{"compound": "reaction of Al(NH2)2(NH3)–NHAl(NH2)2(NH3) (model compound for AlN) with HF and the H3O⁺ ion that cleaves the Al–N linkage in water", "system": "route starting with metal binding of the new group, in 1 M pre-associated etchant with 3 extra explicit solvent waters", "method": "ωB97M-V/SMD//B3LYP-D4", "remark": "this method missed its lab check; includes the metal's uptake of water; the metal may hold too few waters; forms with a further bridge, which can be much lower, were left out", "Eel(reactant complex) − Eel(separated reactants) [kJ mol⁻¹]": -548.6, "electronic energy of TS1 (Al–F bond formation) relative to the isolated reactants [kJ mol⁻¹]": -505.1, "Eel(intermediate) − Eel(separated reactants) with the bond intact and a new non-H2O ligand on the metal [kJ mol⁻¹]": -576.4, "electronic energy of the aluminum–nitrogen bond cleavage transition state (TS2) referenced to the infinitely separated reactants [kJ mol⁻¹]": -496.4, "electronic energy of the post-reaction complex with respect to the separated reactants [kJ mol⁻¹]": -605.7}
{"compound": "OH⁻ attack on a SiF3-OSiH3 cluster representing SiO2 with Si–O bond rupture in aqueous medium", "system": "cluster-continuum, 1 added explicit waters, etchant at 1 M, addition–elimination via an adduct", "method": "ωB97M-V/SMD//B3LYP-D4", "remark": "this method missed its lab check; with so few waters the separated reactants lie too high, so the etchant seems too reactive", "Eel(reactant complex) − Eel(separated reactants) [kJ mol⁻¹]": -13.5, "electronic energy of the intermediate (IM, adduct) relative to the separated-reactant asymptote [kJ mol⁻¹]": -167.6, "electronic energy ΔEel of the second TS (H transfer with rupture of the Si–O bond) referenced to the infinitely separated reactants [kJ mol⁻¹]": -76.8, "electronic energy of the post-reaction complex with respect to the separated reactants [kJ mol⁻¹]": -162.3}
{"compound": "Si–O bond cleavage in Si(OH)2F-OSi(OH)3 (SiO2 cluster model) by HF2⁻ and NH4⁺ in aqueous solution", "system": "3 extra explicit H2O, [preassociated etchant] = 1 M, associative mechanism", "method": "ωB97M-V/SMD//B3LYP-D4", "remark": "this method missed its lab check", "Eel(reactant complex) − Eel(separated reactants) [kJ mol⁻¹]": -73.2}
{"compound": "acidic hydrolysis of Ge(OH)3-OSiH3 (model cluster for the oxide of SiGe) at its Ge–O bond using H3O⁺ in aqueous medium", "system": "plus 2 explicit H2O, etchant conc. 1 M, proceeding associatively", "method": "ωB97M-V/SMD//B3LYP-D4", "remark": "this method missed its lab check; probably too high, as the hydronium must stay beside the bond", "Eel(reactant complex) − Eel(separated reactants) [kJ mol⁻¹]": -38.8, "electronic energy ΔE of transition state 1 (hydrogen transfer and Ge–O bond formation) referenced to the free reactants [kJ mol⁻¹]": -21.9, "electronic energy of intermediate 1 (adduct) referenced to the infinitely separated reactants [kJ mol⁻¹]": -29.3, "ΔE(TS2, H transfer) relative to separated reactants [kJ mol⁻¹]": -8.1, "electronic energy of the addition intermediate Int2 relative to the separated-reactant asymptote [kJ mol⁻¹]": -16.5, "relative electronic energy of TS3 (Ge–O scission with H transfer, separated reactants = 0) [kJ mol⁻¹]": -8.4}
{"compound": "cleavage of the Si–N bond by H3PO4 in water for the Si(OH)3-N(CH3)SiH3 cluster model of SiCN", "system": "plus 3 explicit H2O, etchant conc. 1 M, proceeding associatively", "method": "ωB97M-V/SMD//B3LYP-D4", "remark": "this method missed its lab check", "Eel(reactant complex) − Eel(separated reactants) [kJ mol⁻¹]": -62.3, "electronic energy of TS1 (Si–O bond formation) relative to the isolated reactants [kJ mol⁻¹]": -48.6, "electronic energy of the intermediate (IM, adduct) relative to the separated-reactant asymptote [kJ mol⁻¹]": -81.1, "electronic energy of the post-reaction complex with respect to the separated reactants [kJ mol⁻¹]": -130.9}
{"compound": "H2F3⁻ attack on a Si(OSiH3)3-OSiH3 cluster representing SiO2 with Si–O bond rupture in aqueous medium", "system": "plus 3 explicit H2O, etchant conc. 1 M, proceeding associatively", "method": "ωB97M-V/SMD//B3LYP-D4", "remark": "this method missed its lab check", "Eel(reactant complex) − Eel(separated reactants) [kJ mol⁻¹]": -40.3, "electronic energy of TS1 (Si–F bond formation) relative to the isolated reactants [kJ mol⁻¹]": -32.2, "electronic energy of intermediate 1 (adduct) referenced to the infinitely separated reactants [kJ mol⁻¹]": -47.8, "ΔE(TS2, H transfer) relative to separated reactants [kJ mol⁻¹]": -34.4, "electronic energy of the addition intermediate Int2 relative to the separated-reactant asymptote [kJ mol⁻¹]": -39.0, "ΔEel of the Si–O bond-breaking transition state TS3 vs. separated reactants [kJ mol⁻¹]": -27.7}
{"compound": "aqueous cleavage of the Ge-Ge bond of GeH3-GeH3 (a cluster model of germanium) by acid hydrolysis with H3O⁺", "system": "microsolvated by 3 additional H2O, c(etchant) = 1 mol/L, direct path without an adduct", "method": "ωB97M-V/SMD//B3LYP-D4", "remark": "this method missed its lab check", "Eel(reactant complex) − Eel(separated reactants) [kJ mol⁻¹]": -21.9, "electronic energy of the transition state relative to the separated reactants (Ge-O forms, Ge-Ge breaks and 2 H transfers) [kJ/mol]": 147.2, "electronic energy of the post-reaction complex with respect to the separated reactants [kJ mol⁻¹]": -8.7}
{"compound": "aqueous cleavage of the Hf-O bond of Hf(OH)3-OY(OH)2(H2O) (a cluster model of doped or mixed HfO2) by H3PO4", "system": "microsolvated by 3 extra waters, 1 mol/L etchant, metal binds the entering ligand first", "method": "ωB97M-V/SMD//B3LYP-D4", "remark": "this method missed its lab check; includes the metal's uptake of water; the metal may hold too few waters; forms with a further bridge, which can be much lower, were left out", "Eel(reactant complex) − Eel(separated reactants) [kJ mol⁻¹]": -229.9, "electronic energy of TS1 (Hf–O bond formation) relative to the isolated reactants [kJ mol⁻¹]": -210.4, "electronic energy of INT1 (scissile bond intact, new group other than water bound to the metal) relative to the isolated reactants [kJ mol⁻¹]": -285.3, "ΔE(TS2, H transfer) relative to separated reactants [kJ mol⁻¹]": -245.9, "electronic energy ΔE of intermediate 2 measured from the isolated reactants, with the bond retained and a new non-aqua ligand on the metal [kJ mol⁻¹]": -249.4, "ΔEel of the Hf–O bond-breaking transition state TS3 vs. separated reactants [kJ mol⁻¹]": -238.8}
{"compound": "aqueous cleavage of the Ge-Ge bond of GeH3-GeH3 (a cluster model of germanium) by OH⁻ with N(CH3)4⁺", "system": "1 M pre-complexed etchant, +3 explicit H2O, direct reaction, no adduct formed", "method": "ωB97M-V/SMD//B3LYP-D4", "remark": "this method missed its lab check", "Eel(reactant complex) − Eel(separated reactants) [kJ mol⁻¹]": -26.7, "electronic energy of the first transition state relative to the separated reactants (Ge-O forms, Ge-Ge breaks and H transfer) [kJ/mol]": 32.0, "Eel(INT, bond broken, new group on the center) − Eel(separated reactants) [kJ mol⁻¹]": 18.8, "electronic energy of the post-reaction complex with respect to the separated reactants [kJ mol⁻¹]": -9.8}
{"compound": "breaking of the Si-N bond by HF2⁻(aq) in SiN_x modeled as the cluster Si(OH)3-NHSi(NH2)3", "system": "plus 3 explicit H2O, etchant conc. 1 M, proceeding associatively", "method": "ωB97M-V/SMD//B3LYP-D4", "remark": "this method missed its lab check", "Eel(reactant complex) − Eel(separated reactants) [kJ mol⁻¹]": -80.1, "electronic energy of TS1 (Si–F bond formation) relative to the isolated reactants [kJ mol⁻¹]": -27.1, "electronic energy of the intermediate (IM, adduct) relative to the separated-reactant asymptote [kJ mol⁻¹]": -84.7, "electronic energy of the post-reaction complex with respect to the separated reactants [kJ mol⁻¹]": -101.7}
{"compound": "OH⁻ attack on the SiH(OH)-SiH2 Si-Si bond of the ring SiH(OH)(SiH2)5 in water (cluster model of amorphous Si)", "system": "plus 3 explicit H2O, etchant conc. 1 M, proceeding associatively", "method": "ωB97M-V/SMD//B3LYP-D4", "remark": "this method missed its lab check", "Eel(reactant complex) − Eel(separated reactants) [kJ mol⁻¹]": -85.9, "electronic energy of TS1 (Si–O bond formation) relative to the isolated reactants [kJ mol⁻¹]": -38.3, "electronic energy of intermediate 1 (adduct) referenced to the infinitely separated reactants [kJ mol⁻¹]": -71.5, "Eel(TS2, Si–Si breaking) − Eel(separated reactants) [kJ mol⁻¹]": -67.2, "ΔE_elec of INT2 (bond broken, new group on the center) vs. separated reactants [kJ mol⁻¹]": -92.1, "E_elec(TS3, H transfer) − ΣE_elec(isolated reactants) [kJ mol⁻¹]": -68.4}
{"compound": "oxidative reaction between the HO2⁻ ion and the Si–H bond of Si(SiH3)3–H (a molecular model of silicon) in aqueous medium", "system": "2 additional explicit water molecules, 1 M etchant, stepwise oxidation", "method": "ωB97M-V/SMD//B3LYP-D4", "remark": "this method missed its lab check", "Eel(reactant complex) − Eel(separated reactants) [kJ mol⁻¹]": -31.0, "electronic energy of TS1 (Si–O bond formation) relative to the isolated reactants [kJ mol⁻¹]": -28.2, "electronic energy of the intermediate (IM, adduct) relative to the separated-reactant asymptote [kJ mol⁻¹]": -38.9, "electronic energy of the post-reaction complex with respect to the separated reactants [kJ mol⁻¹]": -459.7}
{"compound": "aqueous cleavage of the Si-O bond of SiH(SiH3)2-OH (a cluster model of silicon) by OH⁻", "system": "plus 3 explicit H2O, etchant conc. 1 M, proceeding associatively", "method": "ωB97M-V/SMD//B3LYP-D4", "remark": "this method missed its lab check", "Eel(reactant complex) − Eel(separated reactants) [kJ mol⁻¹]": -75.9, "electronic energy of TS1 (Si–O bond formation) relative to the isolated reactants [kJ mol⁻¹]": -34.0, "electronic energy of the intermediate (IM, adduct) relative to the separated-reactant asymptote [kJ mol⁻¹]": -62.5, "electronic energy ΔEel of the second TS (H transfer with rupture of the Si–O bond) referenced to the infinitely separated reactants [kJ mol⁻¹]": -37.3, "electronic energy of the post-reaction complex with respect to the separated reactants [kJ mol⁻¹]": -76.0}
{"compound": "cleavage of the Si–O bond by H3PO4 in water for the Si(OH)2F-OSi(OH)3 cluster model of SiO2", "system": "plus 6 explicit H2O, etchant conc. 1 M, proceeding associatively", "method": "ωB97M-V/SMD//B3LYP-D4", "remark": "this method missed its lab check", "Eel(reactant complex) − Eel(separated reactants) [kJ mol⁻¹]": -76.6, "electronic energy of TS1 (Si–O bond formation) relative to the isolated reactants [kJ mol⁻¹]": -58.9, "electronic energy of intermediate 1 (adduct) referenced to the infinitely separated reactants [kJ mol⁻¹]": -70.0, "ΔE(TS2, H transfer) relative to separated reactants [kJ mol⁻¹]": -31.9, "electronic energy of the addition intermediate Int2 relative to the separated-reactant asymptote [kJ mol⁻¹]": -35.1, "ΔEel of the Si–O bond-breaking transition state TS3 vs. separated reactants [kJ mol⁻¹]": -34.3}
{"compound": "F⁻-mediated aqueous cleavage, with NH4⁺, of the Si-Si bond of SiF2-Si on a cage edge, in a ten-atom silicon cluster model capped with H mimicking a (100) face", "system": "3 extra explicit H2O, [preassociated etchant] = 1 M, associative mechanism", "method": "ωB97M-V/SMD//B3LYP-D4", "remark": "this method missed its lab check", "Eel(reactant complex) − Eel(separated reactants) [kJ mol⁻¹]": -51.9, "electronic energy of TS1 (Si–F bond formation) relative to the isolated reactants [kJ mol⁻¹]": -53.1, "electronic energy of intermediate 1 (adduct) referenced to the infinitely separated reactants [kJ mol⁻¹]": -81.7, "ΔE_elec of INT2 (bond broken, new group on the center) vs. separated reactants [kJ mol⁻¹]": -28.6, "ΔE‡_elec (separated reactants → TS3, Si–O bond formation) [kJ mol⁻¹]": -34.4, "E_rel(Int3) vs. separated reactants, bond broken, new group on the centre [kJ mol⁻¹]": -41.0}
{"compound": "HF2⁻ attack on a Ge(OGeH3)2(OH)-OGeH3 cluster representing GeO2 with Ge–O bond rupture in aqueous medium", "system": "plus 3 explicit H2O, etchant conc. 1 M, proceeding associatively", "method": "ωB97M-V/SMD//B3LYP-D4", "remark": "this method missed its lab check", "Eel(reactant complex) − Eel(separated reactants) [kJ mol⁻¹]": -55.0, "electronic energy of TS1 (Ge–F bond formation) relative to the isolated reactants [kJ mol⁻¹]": -35.2, "electronic energy of intermediate 1 (adduct) referenced to the infinitely separated reactants [kJ mol⁻¹]": -61.2, "electronic energy of the addition intermediate Int2 relative to the separated-reactant asymptote [kJ mol⁻¹]": -65.8, "electronic energy of the post-reaction complex with respect to the separated reactants [kJ mol⁻¹]": -84.2}
{"compound": "Si–P rupture in Si(OH)3–PH2 by HF2⁻ in aqueous medium (cluster model, Si:P)", "system": "plus 3 explicit H2O, etchant conc. 1 M, proceeding associatively", "method": "ωB97M-V/SMD//B3LYP-D4", "remark": "this method missed its lab check", "Eel(reactant complex) − Eel(separated reactants) [kJ mol⁻¹]": -61.1, "electronic energy of TS1 (Si–F bond formation) relative to the isolated reactants [kJ mol⁻¹]": -21.0, "electronic energy of intermediate 1 (adduct) referenced to the infinitely separated reactants [kJ mol⁻¹]": -44.8, "electronic energy of the silicon–phosphorus bond cleavage transition state (TS2) referenced to the infinitely separated reactants [kJ mol⁻¹]": -13.7, "ΔE_elec of INT2 (bond broken, new group on the center) vs. separated reactants [kJ mol⁻¹]": -36.1, "E_elec(TS3, H transfer) − ΣE_elec(isolated reactants) [kJ mol⁻¹]": -21.5}
{"compound": "H3O⁺-mediated Si–O bond hydrolysis in SiF3–OSiH3 (SiO2 cluster model) in aqueous solution", "system": "plus 2 explicit H2O, etchant conc. 1 M, proceeding associatively", "method": "ωB97M-V/SMD//B3LYP-D4", "remark": "this method missed its lab check; probably too high, as the hydronium must stay beside the bond", "Eel(reactant complex) − Eel(separated reactants) [kJ mol⁻¹]": -19.1, "electronic energy of intermediate 1 (adduct) referenced to the infinitely separated reactants [kJ mol⁻¹]": -12.8, "electronic energy ΔE of the second TS (transfer of 2 H) measured from the separated reactants [kJ mol⁻¹]": 15.3, "electronic energy of the addition intermediate Int2 relative to the separated-reactant asymptote [kJ mol⁻¹]": -6.5, "ΔEel of the Si–O bond-breaking transition state TS3 vs. separated reactants [kJ mol⁻¹]": 7.9, "electronic energy of the post-reaction complex with respect to the separated reactants [kJ mol⁻¹]": -4.0}
{"compound": "F⁻ attack on a Si(OH)2F-OSi(OH)3 cluster representing SiO2 with Si–O bond rupture in aqueous medium", "system": "plus 4 explicit H2O, etchant conc. 1 M, proceeding associatively", "method": "ωB97M-V/SMD//B3LYP-D4", "remark": "this method missed its lab check", "Eel(reactant complex) − Eel(separated reactants) [kJ mol⁻¹]": -94.2, "electronic energy of TS1 (Si–F bond formation) relative to the isolated reactants [kJ mol⁻¹]": -75.3, "electronic energy of the intermediate (IM, adduct) relative to the separated-reactant asymptote [kJ mol⁻¹]": -101.4, "electronic energy of the silicon–oxygen bond cleavage transition state (TS2) referenced to the infinitely separated reactants [kJ mol⁻¹]": -34.5, "electronic energy of the post-reaction complex with respect to the separated reactants [kJ mol⁻¹]": -92.4}
{"compound": "the aqueous oxidation of the Si-H bond of Si(SiH3)F2-H (a cluster model of silicon) by H2O2 with NH3", "system": "3 further explicit waters, etchant at 1 mol/L, its parts already together, multistep oxidation", "method": "ωB97M-V/SMD//B3LYP-D4", "remark": "this method missed its lab check", "Eel(reactant complex) − Eel(separated reactants) [kJ mol⁻¹]": -31.1, "electronic energy ΔE of transition state 1 (hydrogen transfer and Si–O bond formation) referenced to the free reactants [kJ mol⁻¹]": -26.5, "electronic energy of the intermediate (IM, adduct) relative to the separated-reactant asymptote [kJ mol⁻¹]": -82.8, "electronic energy of the post-reaction complex with respect to the separated reactants [kJ mol⁻¹]": -548.9}
{"compound": "OH⁻ attack on a GeH2(OH)-SeGeH3 cluster representing GeSe with Ge–Se bond rupture in aqueous medium", "system": "microsolvated by 3 additional H2O, c(etchant) = 1 mol/L, direct path without an adduct", "method": "ωB97M-V/SMD//B3LYP-D4", "remark": "this method missed its lab check", "Eel(reactant complex) − Eel(separated reactants) [kJ mol⁻¹]": -59.2, "ΔE_elec of the TS relative to the reactant asymptote, Ge-O forms, Ge-Se breaks, one H transfers [kJ mol⁻¹]": -23.1, "electronic energy of the post-reaction complex with respect to the separated reactants [kJ mol⁻¹]": -96.1}
{"compound": "aqueous F⁻ etching of the Si-N bond in the SiF2-NH segment of the cyclic silicon nitride model cluster SiF2NH(SiH2NH)", "system": "plus 3 explicit H2O, etchant conc. 1 M, proceeding associatively", "method": "ωB97M-V/SMD//B3LYP-D4", "remark": "this method missed its lab check", "Eel(reactant complex) − Eel(separated reactants) [kJ mol⁻¹]": -32.1, "electronic energy of TS1 (Si–F bond formation) relative to the isolated reactants [kJ mol⁻¹]": -25.7, "electronic energy of intermediate 1 (adduct) referenced to the infinitely separated reactants [kJ mol⁻¹]": -87.2, "ΔE(TS2, H transfer) relative to separated reactants [kJ mol⁻¹]": -46.5, "electronic energy of the addition intermediate Int2 relative to the separated-reactant asymptote [kJ mol⁻¹]": -71.3, "Eel(INT3, adduct) − Eel(separated reactants) [kJ mol⁻¹]": -71.3}
{"compound": "aqueous cleavage of the Ge-O bond of Ge(GeH3)3-OH (a cluster model of germanium) by water", "system": "associative reaction in pure water with 3 more waters included explicitly", "method": "ωB97M-V/SMD//B3LYP-D4", "remark": "this method missed its lab check", "Eel(reactant complex) − Eel(separated reactants) [kJ mol⁻¹]": -36.4, "ΔE_elec of TS1 (Ge–O formation, 2 H transfers) vs. separated reactants [kJ mol⁻¹]": 62.3, "electronic energy of the intermediate (IM, adduct) relative to the separated-reactant asymptote [kJ mol⁻¹]": 59.3, "second-transition-state electronic energy ΔE measured from the isolated reactants (Ge–O bond scission accompanied by 2 H transfers) [kJ mol⁻¹]": 60.0, "electronic energy of the post-reaction complex with respect to the separated reactants [kJ mol⁻¹]": -36.3}
{"compound": "aqueous cleavage of the Si-N bond of Si(OSi(OH)3)(OH)2-NHSiH3 (a cluster model of nitride with silica on it) by water (helped by NH3)", "system": "plus 3 explicit H2O, etchant conc. 1 M, proceeding associatively", "method": "ωB97M-V/SMD//B3LYP-D4", "remark": "this method missed its lab check", "Eel(reactant complex) − Eel(separated reactants) [kJ mol⁻¹]": -71.4, "electronic energy ΔE of transition state 1 (hydrogen transfer and Si–O bond formation) referenced to the free reactants [kJ mol⁻¹]": -28.1, "electronic energy of intermediate 1 (adduct) referenced to the infinitely separated reactants [kJ mol⁻¹]": -60.7, "ΔE(TS2, H transfer) relative to separated reactants [kJ mol⁻¹]": -28.7, "electronic energy of the addition intermediate Int2 relative to the separated-reactant asymptote [kJ mol⁻¹]": -63.4, "ΔEel of the Si–N bond-breaking transition state TS3 vs. separated reactants [kJ mol⁻¹]": -60.1}
{"compound": "cleavage of the Si–O bond by H3PO4 in water for the SiF3-OSi(OH)3 cluster model of SiO2", "system": "plus 4 explicit H2O, etchant conc. 1 M, proceeding associatively", "method": "ωB97M-V/SMD//B3LYP-D4", "remark": "this method missed its lab check", "Eel(reactant complex) − Eel(separated reactants) [kJ mol⁻¹]": -53.2, "electronic energy of TS1 (Si–O bond formation) relative to the isolated reactants [kJ mol⁻¹]": -49.0, "electronic energy of intermediate 1 (adduct) referenced to the infinitely separated reactants [kJ mol⁻¹]": -68.5, "electronic energy of the second transition state (formation of the Si–O bond) with respect to the isolated reactants [kJ mol⁻¹]": -46.3, "electronic energy of the addition intermediate Int2 relative to the separated-reactant asymptote [kJ mol⁻¹]": -67.2, "E_elec(TS3, H transfer) − ΣE_elec(isolated reactants) [kJ mol⁻¹]": -50.6}
{"compound": "aqueous cleavage of the Si-B bond of SiF3-BH3⁻ (a cluster model of boron-doped silicon) by HF", "system": "plus 3 explicit H2O, etchant conc. 1 M, proceeding associatively", "method": "ωB97M-V/SMD//B3LYP-D4", "remark": "this method missed its lab check", "Eel(reactant complex) − Eel(separated reactants) [kJ mol⁻¹]": -19.9, "electronic energy ΔE of transition state 1 (hydrogen transfer and Si–F bond formation) referenced to the free reactants [kJ mol⁻¹]": 17.8, "electronic energy of intermediate 1 (adduct) referenced to the infinitely separated reactants [kJ mol⁻¹]": 16.4, "ΔE(TS2, H transfer) relative to separated reactants [kJ mol⁻¹]": 73.1, "electronic energy of the addition intermediate Int2 relative to the separated-reactant asymptote [kJ mol⁻¹]": -70.2, "ΔEel of the Si–B bond-breaking transition state TS3 vs. separated reactants [kJ mol⁻¹]": -34.6}
{"compound": "the aqueous cleavage of the Sc-O bond of ScCl2(H2O)-OSc(OH)2(H2O) (a cluster model of Sc2O3) by HCl", "system": "3 further explicit waters, etchant at 1 mol/L, its parts already together, a path on which the metal first binds the new group", "method": "ωB97M-V/SMD//B3LYP-D4", "remark": "this method missed its lab check; includes the metal's uptake of water; the metal may hold too few waters; forms with a further bridge, which can be much lower, were left out", "Eel(reactant complex) − Eel(separated reactants) [kJ mol⁻¹]": -206.8, "electronic energy of TS1 (Sc–Cl bond formation) relative to the isolated reactants [kJ mol⁻¹]": -186.1, "Eel(intermediate) − Eel(separated reactants) with the bond intact and a new non-H2O ligand on the metal [kJ mol⁻¹]": -222.8, "electronic energy of the scandium–oxygen bond cleavage transition state (TS2) referenced to the infinitely separated reactants [kJ mol⁻¹]": -158.4, "electronic energy of the post-reaction complex with respect to the separated reactants [kJ mol⁻¹]": -176.4}
{"compound": "the aqueous cleavage of the Si-O bond of SiF3-OZr(OH)3 (a cluster model of a silicate of Zr) by F⁻", "system": "3 further explicit waters, etchant at 1 mol/L, associative path", "method": "ωB97M-V/SMD//B3LYP-D4", "remark": "this method missed its lab check; includes the metal's uptake of water; the metal may hold too few waters; forms with a further bridge, which can be much lower, were left out", "Eel(reactant complex) − Eel(separated reactants) [kJ mol⁻¹]": -117.8, "electronic energy of TS1 (Si–F bond formation) relative to the isolated reactants [kJ mol⁻¹]": -113.2, "electronic energy of intermediate 1 (adduct) referenced to the infinitely separated reactants [kJ mol⁻¹]": -145.0, "electronic energy ΔE of the second TS (transfer of 2 H) measured from the separated reactants [kJ mol⁻¹]": -84.3, "electronic energy of the addition intermediate Int2 relative to the separated-reactant asymptote [kJ mol⁻¹]": -123.0, "third-transition-state electronic energy relative to separated reactants, Si-O bond making with H transfer [kJ mol⁻¹]": -104.4}
{"compound": "OH⁻ attack on a Ti(OH)3-OTi(OH)3 cluster representing TiO2 with Ti–O bond rupture in aqueous medium", "system": "1 additional explicit water molecule(s), etchant 1 mol/L, hydrolysis pathway", "method": "ωB97M-V/SMD//B3LYP-D4", "remark": "this method missed its lab check; includes the metal's uptake of water; the metal may hold too few waters; with so few waters the separated reactants lie too high, so the etchant seems too reactive; forms with a further bridge, which can be much lower, were left out", "Eel(reactant complex) − Eel(separated reactants) [kJ mol⁻¹]": -139.5, "electronic activation energy ΔE‡ for breaking the Ti–O bond, referenced to infinitely separated reactants [kJ mol⁻¹]": -102.0, "electronic energy of the post-reaction complex with respect to the separated reactants [kJ mol⁻¹]": -108.8}